transition state of the gas-phase oxidative addition WCp2 + SiH2Cl2 → WH(SiHCl2)Cp2, singlet PES
functional: ωB97X-D3(BJ)
remark: spin-contaminated
breaking Si–H bond length: 1.48 Å
Si–H Mayer BO (bond being broken): 0.85
forming W–Si bond length: 3.30 Å
Mayer bond order (MBO) of the W–Si bond being formed: 0.16
forming W–H bond length: 2.41 Å
Mayer bond order (MBO) of the W–H bond being formed: 0.09

gas-phase ion-pair formation e⁻ + Si(NEtMe)(OMe)3 → Si(NEtMe)(OMe)2⁺ + OCH3⁻ + e⁻
functional: ωB97M-V//ωB97X-D3(BJ)
remark: not checked against measurements
0 K thermochemical threshold energy: 9.28 eV

isolated chlorine adatom on an unsupported 2H-MoTe2 monolayer
functional: r2SCAN+rVV10
remark: not checked against measurements
binding energy of the free neutral atom to the sheet (positive if bound): 1.40 eV

baddeleyite-type hafnium oxide, C_O–S_O, charge 0, on the O site with 3 Hf at 2.04 to 2.14 Å and the O site with 4 Hf at 2.14 to 2.25 Å, atom: Hf with 5 O at 2.05 to 2.33 Å, 1 C at 2.18 Å and 1 S at 2.55 Å, 2.2 Å from the defect
functional: HSE06 ΔSCF on r2SCAN geometries
remark: such values missed their lab check, which had only other elements; the frozen core may make Hf's shifts 10 to 20% too large
ΔEB(Hf 4f) relative to the perfect crystal: -0.74 eV

W substituting for Ga together with added F near the amorphous SiO2/amorphous InGaZnO4 interface (structural model 2), in the amorphous InGaZnO4, 2.5 Å away from interface 1
functional: HSE06
remark: one site in one model
total spin magnetic moment (q = +1): 1 μ_B
Hirshfeld spin population of the most spin-polarized atom, W, charge state +1: 0.77 μ_B

gas-phase dissociation HfCl2(NEtMe)⁺ (rearranged) → HfCl(NEtMe)⁺ (rearranged) + Cl
functional: ωB97M-V//ωB97X-D3(BJ)
remark: not checked against measurements
reaction energy for dissociation at 0 K: 4.97 eV

Si dangling bond with threefold C back-bonding near the nitrided SiO2/4H-SiC interfaces on the polar c-plane faces, 0.7 Å into the 4H-SiC from interface 1, the Si face, (0001), of 4H-SiC against nitrided SiO2, total charge 0, reaction: Si• + HF → Si-F + H
functional: r2SCAN+rVV10
remark: one path at one site in one model; the products have a lower arrangement; not checked against measurements
reverse reaction barrier: 1.05 eV

amorphous InGaZnO4 slab with 5.2 H adatoms per nm² on its originally bare surface, reaction 1/2 H2(g) → H(surface), surface area of 1.16 nm² per cell
functional: RPBE//r2SCAN+rVV10
remark: not checked against measurements; a rebuilt layer, which a real surface needn't reach; one patch of a glass that a learned potential made
average ΔE of reaction over the coverage range from zero to the present coverage: -0.41 eV
coverage-averaged reaction energy, 3.4 nm⁻² → this coverage: 0.17 eV

clean (110) surface of NiAl, Ni atom (bonded to 4 C, and to 2 Ni and 2 Al of the surface) of intact adsorbed Ni(CO)4, θ = 1.08 nm⁻²
functional: r2SCAN+rVV10
remark: partly dissociated, with a bond stretched by over 18%; at best metastable, as a reacted form is lower
minimum Ni–C bond length: 1.80 Å
maximum bond distance r_max(Ni–C): 2.14 Å
Ni–Ni(surface) bond distance: 2.51 Å
shortest Ni–Al_surf bond distance: 2.67 Å
longest Ni–Al bond length to the surface: 2.68 Å
vertical position with respect to the top non-H surface atom prior to adsorption: 1.9 Å

the gas-phase reaction Mn(MeCp)(CO)3 + H2O → Mn(OH)(CO)3 + MeCpH
functional: ωB97M-V//PBE0-D3(BJ)
remark: not checked against measurements; the saddle lies below the separated products; the barrier from the reactants' complex may be much higher
single-step enthalpy barrier at 298 K from separated reactants: 200.3 kJ mol⁻¹
Δ‡G (one step, 298 K, 1 bar, from separated reactants): 242 kJ mol⁻¹
Δ‡G (one step, 500 K, 1 bar, from separated reactants): 272 kJ mol⁻¹
Δ‡G (one step, 700 K, 1 bar, from separated reactants): 301 kJ mol⁻¹

β-Si3N4 (0001) surface with NH2 and NH densities of 6.0 and 6.0 nm⁻², respectively, reaction N-H* + W(NtBu)2(NMe2)2 → N-W(NtBu)2(NMe2)* + HNMe2 (first ligand exchange), A = 1.50 nm² per surface cell
functional: r2SCAN+rVV10
Bader charge of the reacting H atom at the transition state: 0.49 e
Bader charge of the reacting W atom at the transition state: 2.51 e

the reactant complex of the gas-phase insertion IrCl3 + SiH2 → Ir(SiH2Cl)Cl2, triplet
functional: PW6B95-D3(BJ)//ωB97X-D3(BJ)
remark: not checked against measurements; strong spin-orbit coupling is left out
relative enthalpy ΔH at 298 K (isolated reactants taken as zero): -285.3 kJ mol⁻¹